First-principles data

H diffusion along the coincidence interface of Mo(001) with TiN(001), coincidence-site match of 8:9 surface cells, θ = 45°, TiN strain -0.7%, -0.7%; RPBE (remark: the same calculation in r2SCAN missed its lab check; an idealized interface); Q ∥ [010] (incl. any defect formation) 0.47 eV; Q ∥ [-100] (incl. any defect formation) 0.47 eV; minimum activation energy over directions, referenced to bulk diffusion 0.31 eV; ΔQ + E<sub>seg</sub> for the direction of lowest activation energy, with ΔQ = Q<sub>gb</sub> − Q<sub>bulk</sub> -0.40 eV
a-InGaZnO (In:Ga:Zn = 2:1:2), In atom (bonded to 6 O; to 5 O without the defect; 3.84 Å from the defect) at an O vacancy holding one H (charge -1; as H on metal; the missing O was bonded to 3 In and 1 Zn; nearest metals In at 1.8 Å, In at 2.2 Å, Zn at 2.2 Å, In at 2.3 Å and Zn at 3.7 Å); r²SCAN (remark: not checked against measurements; a learned potential made the glass; it may ionize in a larger cell; metals trap two of the electrons, and in HSE06 such forms are almost never as stable as charge +1; without the cell's charged background, about 0.2 eV higher per unit of positive charge; with the core hole its sign may differ); In 1s binding energy shift in the initial-state approximation, relative to the In mean in the pristine film -0.18 eV; ΔE<sub>B</sub>(In 1s, initial state) with respect to the same site in the defect-free cell -0.38 eV
beta-gallia [C2/m, #12], Ga<sub>i</sub>–N<sub>O</sub> center, charge +1, spin 1/2, on the O site with 3 Ga at a mean 1.87 Å, about Cs symmetry, nucleus: Ga with 4 O at 1.85 to 2.14 Å and 1 Ga at 2.52 Å, part of the defect, 2.52 Å from the atom with the most spin; PBEsol on HSE06 geometries (remark: this charge is never the stable one); C<sub>Q</sub>(⁶⁹Ga) -30.7 MHz; Voronoi atomic spin population ρ 0.157 electrons
CuBe [Pm-3m], cleavage on the (100) plane, cut between atomic planes 1.34 Å apart, with Cu outermost on one side and Be on the other; PBEsol on rescaled r2SCAN geometries (remark: not checked against measurements); Griffith work of fracture after relaxation in a 1×1 in-plane cell (both fracture surfaces together) 4.36 J/m²; rigid decohesion energy (sum over both surfaces, no relaxation) 4.51 J/m²; ideal cleavage strength (rigid separation, estimated at the opening where the r2SCAN stress peaks) 25.9 GPa
bare Ge(001) slab with the (2×1) reconstruction, band of the umbrella of CH3 bonded to Si (one mode per cell) at the reacting site after the step SiH3CH3(g) → SiH2CH3* + H* (at the two atoms of one dimer (bare Ge and bare Ge)), 2.6 nm² surface cell; rev-vdW-DF2 (remark: not checked against measurements; the product may have lower forms); infrared band strength per cell for out-of-plane polarisation 0.1 km/mol
RuSi (ruthenium monosilicide) [Pm-3m, #221], vacancy-mediated palladium diffusion, on the Si sublattice, in a pair with one Si vacancy; optB86b-vdW on r2SCAN geometries (remark: the same calculation in r2SCAN missed its lab check; may not be converged with the cell's size); diffusion activation energy at constant vacancy concentration 2.98 eV
sphalerite (zinc(II) sulfide), Va<sub>S</sub> center, total magnetic moment 0 μB for q = +2 and 1 μB for q = +1; r2SCAN + one-dimensional multiphonon theory with HSE06 coupling (remark: one charge is never the lowest (negative U); from an extrapolated curve; near or past the s-wave limit, so it only shows fast capture; such values missed their lab check badly, and real capture can be far faster); σ<sub>n</sub>(T = 300 K) for direct multiphonon capture of an electron at a defect of charge +2 1.8e-12 cm²
Si–Si bond rupture in aqueous medium with HF<sub>2</sub>⁻ as the etching species (silicon represented by the cluster SiH<sub>2</sub>(SiH<sub>3</sub>)–SiH<sub>3</sub>), 2 additional explicit water molecules, 1 M etchant, associative mechanism; ωB97M-V/SMD//B3LYP-D4 (remark: this method missed its lab check); electronic complexation energy (reactant complex minus separated reactants) -16.9 kJ mol⁻¹; electronic energy of the first saddle point (Si–F bond formation) measured from the separated reactants 21.4 kJ mol⁻¹; electronic energy of adduct IM1 with respect to the separated reactants 10.7 kJ mol⁻¹; electronic energy change from the separated reactants to the second transition state, in which the Si–Si bond is cleaved 44.8 kJ mol⁻¹; ΔE<sub>el</sub>(separated reactants → IM2, bond broken and new group on the central atom) 45.2 kJ mol⁻¹; electronic energy of the third transition state relative to the separated reactants (Si-O forms and 2 H transfers) 58.8 kJ/mol